Calculated properties

When Co2Cu (P-3m1) is calculated with RPBE (remark: doubtful: it includes the strain energy of another functional's geometry), the formation energy is 0.08 eV per atom.